Simulation summary

When the gas-phase dissociative ionization e⁻ + GeH2(tBu) → GeH(tBu) + H⁺ + 2 e⁻ is calculated with B2GP-PLYP-D3(BJ)//ωB97X-D3(BJ) (remark: not checked against measurements), the reaction threshold energy from thermochemistry at 0 K is 15.96 eV.
We ran B2GP-PLYP-D3(BJ)//ωB97X-D3(BJ) on gas-phase dissociative attachment (e + AsH2(NH2) → NH2⁻ + AsH2) (remark: not checked against measurements) and found that its reaction threshold energy from thermochemistry at 0 K is 2.01 eV.
When electron-impact ion-pair formation from gas-phase IrCl2Br2 giving IrClBr2⁺ and Cl⁻ is calculated with ωB97M-V//ωB97X-D3(BJ) (remark: not checked against measurements; a ground state's spin is unsure), the reaction threshold energy from thermochemistry at 0 K is 8.02 eV.
When gas-phase dissociative attachment (e + V(SH)4 → SH⁻ + V(SH)3) is calculated with ωB97M-V//ωB97X-D3(BJ) (remark: not checked against measurements; unsure, as CCSD(T) disagrees), the reaction threshold energy from thermochemistry at 0 K is 0.10 eV.
We ran PBE0-D3(BJ)//ωB97X-D3(BJ) on the gas-phase reaction e + Ti(O)H2 → TiH2⁺ + O + 2e with rearrangement of the fragment ion (remark: not checked against measurements) and found that its reaction threshold energy from thermochemistry at 0 K is 13.57 eV.
We ran ωB97M-V//ωB97X-D3(BJ) on the gas-phase dissociative electron attachment e⁻ + AlMe2(NEtMe) → AlMe2⁻ + NEtMe (remark: not checked against measurements) and found that its reaction threshold energy from thermochemistry at 0 K is 3.19 eV.
We ran r²SCAN-D4//ωB97X-D3(BJ) on the gas-phase ion-pair formation e⁻ + CBr2 → CBr⁺ + Br⁻ + e⁻ (remark: not checked against measurements) and found that its reaction threshold energy from thermochemistry at 0 K is 8.38 eV.
When the gas-phase dissociative ionization e⁻ + Fe(acac) → Fe + acac⁺ (rearranged) + 2 e⁻ (acac: acetylacetonato) is calculated with PBE0-D3(BJ)//ωB97X-D3(BJ) (remark: not checked against measurements; a ground state's spin is unsure), the reaction threshold energy from thermochemistry at 0 K is 11.90 eV.